Calculations on MoOBr3 adsorbed on the (110) facet of Mo3Si with Si as the terminating layer with detailed balance with unit sticking on r2SCAN+rVV10//rev-vdW-DF2 (remark: the same calculation in rev-vdW-DF2 missed its lab check on binding energies; some starts fell apart, so it may be short-lived) yield a base-10 logarithm of the desorption rate constant in s⁻¹ at 200 °C of -18.2, a base-10 logarithm of the desorption rate constant in s⁻¹ at 300 °C of -11.7 and a base-10 logarithm of the desorption rate constant in s⁻¹ at 400 °C of -7.1.

Calculations on the model's 8 Hf atoms bonded to five O and one N in the amorphous HfO2 in a stack of a-HfO2 between two TiN(001) contacts with PBEsol on r2SCAN geometries (remark: atoms' shifts narrowly missed their lab check; one small model of the interface; the stack has a lower, rebuilt form; the shift's zero is unsure by a few tenths of an eV; the frozen core made Hf's shifts 21% too large in test molecules) yield an average initial-state Hf 4f chemical shift referenced to the mean peak position in amorphous HfO2 between 3 and 5.5 Å from the metal of -0.49 eV, a lower end of the range of initial-state Hf 4f XPS shifts relative to the mean line 3 to 5.5 Å away from the metal in amorphous HfO2 of -0.74 eV and a highest hafnium 4f core-level binding-energy shift (initial state) from the average over the amorphous HfO2 region 3 to 5.5 Å from the metal of -0.14 eV.